HgInAlTe4 [I-4] by DFT-PBEsol -> bulk modulus 28 GPa